Ca3SeS2 in Immm / r²SCAN + spin-orbit coupling / valence split off energy: 0.22 eV / valence spin splitting: 0.00 meV / valence spin splitting coefficient α: 0.00 eV Å / conduction spin splitting: 0.00 meV / conduction spin splitting coefficient α: 0.00 eV Å
trigonal Mn3Cr2Te8 in P-3m1 / r²SCAN+rVV10 / field gradient Vzz (Mn): -1.94 ×10²¹ V/m² / field gradient's asymmetry (Mn): 0.19 / quadrupole coupling size (Mn): 15.5 MHz / highest NQR line (Mn): 4.61 MHz
trigonal GaSiTe3 in P-31m / r²SCAN+rVV10 / nearest neighbours (Si–Si): 2.30 Å / nearest neighbours (Si–Te): 2.51 Å / nearest neighbours (Ga–Te): 2.87 Å
monoclinic Tl2PaCl7 in C2/c / r²SCAN+rVV10 / field gradient Vzz (Tl): 5.11 ×10²¹ V/m² / field gradient's asymmetry (Tl): 0.60 / field gradient Vzz (Pa): -18.7 ×10²¹ V/m² / field gradient's asymmetry (Pa): 0.55